First-principles data

crystal & system & theory & zero-point energy change upon adsorption prior to reaction [eV] & ZPE correction to the reaction energy (separated reactants → product) [eV] \\
\hline
Si(100)-(2×1) slab fully Cl-capped at the dimers, one Cl per dimer atom & etch step (*Si)2(*SiCl)GeCl + Cl2(g) → (*Si)(*SiCl)GeCl2 + *SiCl (Cl2 breaking the Ge-Si back bond; Ge in place of the reacting Si atom), cell area 1.18 nm² & r2SCAN+rVV10 & 0.01 & 0.04 \\